## rutile TiO2 supercell (8 formula units) containing 1 oxygen vacancy and 2 Al substituting for Ti, lowest-energy configuration found, (101) film under +2% biaxial strain, space group P1, ideal rutile axes, single domain, 0 K, constant strain
r2SCAN+rVV10 with PBEsol's Born charges and ε∞ results
remark: this method missed its lab check; the cell is polar, so this may be a frozen ferroelectric's response; undoped rutile TiO2 comes out much too soft
average static dielectric constant: 45.2
static dielectric constant ε_s normal to the film plane: 62.8
static relative permittivity along the a axis: 27.6
static relative permittivity along the b axis: 28.6
static k value in the c direction: 79.4

## Y-Ta co-doped m-HfO2 (P21/c), 3.12 cat% Y and 3.12 cat% Ta, zero external stress, random alloy modelled by one Hf30YTaO64 SQS
HSE06 hybrid DFT results
direction-averaged clamped-strain static permittivity: 17.2
smallest principal static relative permittivity, strain-clamped: 14.4
middle principal static relative permittivity at fixed strain: 17.7
largest eigenvalue of the static dielectric tensor at fixed strain: 19.5